Simulation summary

According to vdW-DF, ZrV4W (space group F-43m) has a DOS within ~0.4 eV of EF of 1.293 states/eV per atom.
According to HSE06, Mg2Ag5Cu (space group No. 55) has a DOS within ~0.4 eV of EF of 0.237 states/eV per atom.
According to SCAN, ordered VSe0.5S0.5 (space group No. 26) has a DOS within ~0.4 eV of EF of 0.771 states/eV per atom.
According to r2SCAN, the point defect Ru_Ir (site 2 of 2) in V3MnIr4 (space group No. 65) (1-in-16 replacement) (remark: doubtful) has a DOS within ~0.4 eV of EF of 0.712 states/eV per atom, a spin polarisation in the vicinity of the Fermi level of -23.91 %, a total spin magnetic moment of the cell of 2.188 Bohr magnetons and a largest local magnetic moment (spin contribution) of 3.314 Bohr magnetons.